{"formula": "Mg2N4SiSn", "sg": "I-4, #82", "case": "Sb-on-Si substitution, substituted fraction x = 1/4", "xc": "LDA", "remark": "doubtful", "substitution energy [eV]": 5.37}